Compound, Case, Functional, Remark, Initial-state O 1s binding-energy shift (relative to its element's mean in the defect-free film) [eV], Initial-state O 1s binding-energy shift (relative to the same atom without the defect) [eV]
low-density non-crystalline InGaZnO₄ (mass density 4.75 g/cm³), "O atom (bonded to 2 In, 1 Ga and 1 Zn; 3.48 Å from the defect) at interstitial H (charge -1; as H on metal; nearest metals In at 1.9 Å, In at 1.9 Å, Ga at 3.2 Å, Ga at 3.2 Å and Zn at 3.3 Å)", DFT-r2SCAN, "not checked against measurements; a learned potential made the glass; usually not the lowest form at this charge; includes a lasting rearrangement of the glass; without the cell's charged background, about 0.2 eV higher per unit of positive charge; with the core hole its sign may differ", 0.43, 0.05